Simulation summary

Crystal & Space group & Method & Remark & Energy of mixing ΔE_mix (reference states: Cu₂ZnSiS₄ and Cu₂ZnSiSe₄, both in space group Pmn21) [meV/atom] \\
\hline
Cu4Zn2Si2SeS7 & Pm & TM & doubtful: it includes the strain energy of another functional's geometry & 4.157 \\